Calculated properties

Crystal  Space group  Functional  G_VRH [GPa]  E_Hill [GPa]  Poisson's ratio (Voigt–Reuss–Hill average)  Aggregate compressional wave velocity VP [km s⁻¹]  Speed of sound (shear waves, polycrystal) [km s⁻¹]  Debye temperature from elastic constants [K]
CdZn2CuMg3Si2  No. 38  PET-MAD-S 1.6 (machine-learned potential)  30.40  80.07  0.317  4.906  2.540  328.8